[HSE] cubic Ra₂CdOsO₆ [#225]: computed direct band gap = 1.08 eV
[r²SCAN] TiInBi [Ima2]: Fermi-level density of states = 0.66 per eV per atom
[r²SCAN] orthorhombic DyRu₂SiC [#63]: average Bader volume of Dy = 15.0 Å³, average Bader volume of Ru = 17.1 Å³, average Bader volume of Si = 13.2 Å³, average Bader volume of C = 11.9 Å³
[r²SCAN] orthorhombic Y₂Pt₈As [#38]: K0 = 167 GPa